DFT results

Ir₂Si in Pnma, gap: HSE06, wavelength: 248, period: 100, width: 30, height: 150; Meep, on PBEsol; WGP extinction ratio at 248 nm: 35.1 dB; optical transmission through the wire-grid polarizer (WGP) at 248 nm: 44 %
KHgAs in P63/mmc; Meep, on r2SCAN+rVV10; WGP extinction ratio at 248 nm: 16.8 dB; optical transmission through the wire-grid polarizer (WGP) at 248 nm: 41 %
gamma-germanium telluride in Pnma; Meep, on r2SCAN+rVV10 with the gap of HSE06; WGP extinction ratio at 248 nm: 16.2 dB; optical transmission through the wire-grid polarizer (WGP) at 248 nm: 49 %
terbium orthoferrite in R-3; Meep, on r2SCAN+U with the gap of HSE06; WGP extinction ratio at 248 nm: 18.4 dB; optical transmission through the wire-grid polarizer (WGP) at 248 nm: 55 %
Fe₆CoAl in R-3m; Meep, on r2SCAN; WGP extinction ratio at 248 nm: 20.5 dB; optical transmission through the wire-grid polarizer (WGP) at 248 nm: 45 %
zircon-type samarium chromate(V); Meep, on r2SCAN; WGP extinction ratio at 248 nm: 18.1 dB; optical transmission through the wire-grid polarizer (WGP) at 248 nm: 56 %
kesterite copper magnesium tin selenide; Meep, on r2SCAN with the gap of HSE06; WGP extinction ratio at 248 nm: 37.8 dB; optical transmission through the wire-grid polarizer (WGP) at 248 nm: 43 %
VCo in Pm-3m; Meep, on r2SCAN; WGP extinction ratio at 248 nm: 27.2 dB; optical transmission through the wire-grid polarizer (WGP) at 248 nm: 59 %
TaNiP₂ in Pnma; Meep, on r2SCAN; WGP extinction ratio at 248 nm: 39.5 dB; optical transmission through the wire-grid polarizer (WGP) at 248 nm: 41 %
LaIn₅ in Immm; Meep, on r2SCAN; WGP extinction ratio at 248 nm: 18.1 dB; optical transmission through the wire-grid polarizer (WGP) at 248 nm: 49 %
Ca2MnO4 in I41/acd; Meep, on r2SCAN with the gap of HSE06; WGP extinction ratio at 248 nm: 30.0 dB; optical transmission through the wire-grid polarizer (WGP) at 248 nm: 46 %
MnNi₂ in I4₁/amd; Meep, on r2SCAN; WGP extinction ratio at 248 nm: 23.3 dB; optical transmission through the wire-grid polarizer (WGP) at 248 nm: 46 %
BaAg3Cd2 in P6/mmm; Meep, on r2SCAN; WGP extinction ratio at 248 nm: 14.3 dB; optical transmission through the wire-grid polarizer (WGP) at 248 nm: 39 %